Crystal  Symmetry  System  Method  Remark  Atomic volume [A^3/atom]
Y2SeO6  I-42m  biaxially strained by -1% in the (110) plane  GGA-PBEsol  -  13.1
TaTi3C2N2  R-3m  -  GGA-PBEsol  -  9.9
Pb3Sn3S4Se2  P3m1  -1% uniaxial strain along [11-20]  r2SCAN+SOC  doubtful: the cells may differ in a second way, such as a distortion that only some of them made, so their differences needn't come from the stated change  26.8
H4PdO2I2  Pmna  pressurized to 2.5 GPa  r2SCAN+rVV10  -  15.3